cotunnite HfO2 in Pnma (+3% biaxial strain in the (001) plane) was studied in PBE0-1/3, where its theoretical band gap equals 6.55 eV. When HfO2 (phase not stated) is measured, the band gap is 6.0 eV (gate dielectric).

Within HSE, Hg3Zn3Se4Te2 in Cm (+0.8% biaxial strain in the (100) plane) is found to have a theoretical band gap of 0.74 eV.

LiH2I in P21/m was studied in LDA, where its theoretical band gap equals 4.58 eV.

ScPb2TaO6 in I4/m (at 6 GPa) was studied in r²SCAN, where its theoretical band gap equals 2.79 eV.

Fe5Al3 in Cmmm was studied in GGA-PBEsol, where its theoretical band gap equals 0.00 eV.

LiIrS2 in P-3m1 was studied in GW (G0W0@HSE06), where its theoretical band gap equals 2.30 eV.

Within r²SCAN+D3(BJ), C2H6Mg in P21/c (remark: doubtful: two programs disagree under rVV10) is found to have a theoretical band gap of 4.14 eV.

Within rMS-RPBEl, ZrNiGe4 in P4/mmm (+2% biaxial strain in the (001) plane) is found to have a theoretical band gap of 0.00 eV.

Te2O2SeS in Pm (+2% biaxial strain in the (001) plane) was studied in r²SCAN, where its theoretical band gap equals 1.59 eV.

LiO2Cl in Cmcm was studied in HSE (remark: doubtful: it relaxed to a cell whose proportions differ from the given one's by over 8%), where its theoretical band gap equals 4.86 eV.

Y2MnCu4As3 in P-4m2 was studied in HSE, where its theoretical band gap equals 0.00 eV.

Within HSE, C10H8I2N2Pd in C2/c is found to have a theoretical band gap of 2.58 eV.

Mg3NbIr4 in I41/amd was studied in HISS, where its theoretical band gap equals 0.00 eV.

CSe2 in Pa-3 (at 0.5 GPa) was studied in HSE06+D3, where its theoretical band gap equals 3.35 eV.

Ta5Fe4Cu in P4/mmm was studied in HSE, where its theoretical band gap equals 0.00 eV.

Within GGA-PBEsol, SrPd3B in Imma is found to have a theoretical band gap of 0.00 eV.